According to r²SCAN, CrMoB4 in P6/mmm has a density of states within about 0.4 eV of the Fermi level of 0.353 states/eV per atom, a spin polarisation near the Fermi level of 13.92 % and a largest spin moment on one atom of 2.228 μB.
According to DFT-LDA, NbSbO5 in P4/nmm, tetragonal (remark: doubtful: it includes the strain energy of another functional's geometry) has a formation energy of -2.04 eV per atom.
According to r²SCAN, LaSn2BiO6 in R-3 (+1.5% uniaxial strain along [11-20], other dimensions held) has an energy relative to the unstrained cell of 0.859 meV/atom and a uniaxial stress, positive in tension of 1.468 GPa.
According to GGA-PBEsol, Lu2C in P-3m1, trigonal (constrained to the Sc2C lattice) has a density of states within about 0.2 eV of the Fermi level of 0.758 states/eV per atom, a mean Fermi velocity of 2.351 10⁵ m/s, an elastic constant C11 of 208.4 GPa, an elastic constant C12 of 90.00 GPa, an elastic constant C13 of 38.25 GPa and an elastic constant C33 of 199.5 GPa.
At the PET-OMat-S (machine-learned potential) level, ordered InP0.25Sb0.75 in I222, orthorhombic shows a bulk modulus of 51 GPa.
At the mBEEF level, ordered RbAlSe1.5S0.5 in Pm, monoclinic shows a calculated smallest direct gap of 3.695 eV.
At the MACE-MPA-0 (machine-learned potential) level, Rh3AgCu2Al2 in Pmmm, orthorhombic shows a volume of 13.8 Å³ per atom.
According to r²SCAN, CdAl4Sb4Se in R3m has a volume of 29.4 Å³ per atom.
At the GFN1-xTB (tight binding) level, Ga6NP5 in P3m1, trigonal (ε_biax = +0.5% in the (0001) plane) shows a volume of 21.2 Å³ per atom.
At the r²SCAN level, Cd2ZnS2Te in P3m1, trigonal (+0.75% strain applied along the [1-100] axis) shows a lattice constant a of 4.204 Å, a lattice constant c of 10.45 Å, a density of 5.032 g/cm³, a mean distance to the nearest neighbour of 2.533 Å, a shortest distance from S to its first shell of neighbours of 2.490 Å and a longest distance from S to its first shell of neighbours of 2.563 Å.
According to HSE06+D3, Al2Te2ClBr in Cm has a calculated smallest direct gap of 3.142 eV and a hole mass (harmonic mean over directions) of 0.469 m_e.
According to GGA-PBEsol, Zr2N2Te in Immm has a calculated smallest direct gap of 0.381 eV.
At the HSE level, La4SnSbTe2 in P2/m, monoclinic shows a bulk modulus of 54 GPa.
At the r²SCAN level, NiPd8In5 in Amm2, orthorhombic shows a calculated band gap of 0.00 eV.
At the r²SCAN level, CaPb2Te3 in Immm, orthorhombic (constrained to the CaSn2Te3 lattice) shows a calculated band gap of 1.43 eV.
At the r²SCAN+D3(BJ) level, C4H8N10O8 in P-1, triclinic (under an applied pressure of 4.5 GPa) (remark: doubtful) shows a mean electron effective mass of 3.90 electron masses.